Computed values

Within HSE06, free-standing pentagonal PdS2 ML with Ni on one Pd site (remark: a hybrid suits the metal reservoir poorly; not checked against measurements) is found to have a formation energy when neutral (from fcc Ni and fcc Pd) of 0.15 eV.